compound & symmetry & method & result \\
\hline
TaNbP2 & Imm2 & PET-OMat-S (machine-learned potential) & shear modulus (Hill average) 111.4 GPa; Young's modulus (Hill average) 281.2 GPa; Poisson's ratio (Hill average) 0.262; longitudinal speed of sound in a polycrystal 6.308 km/s; transverse speed of sound in a polycrystal 3.581 km/s; elastic Debye temperature 469.9 K \\
Ni3Au5 & P4mm & EAM (force field) & shear modulus (Hill average) 31.00 GPa; Young's modulus (Hill average) 86.99 GPa; elastic constant C11 193.4 GPa; elastic constant C12 120.3 GPa; elastic constant C13 143.4 GPa; elastic constant C33 152.8 GPa \\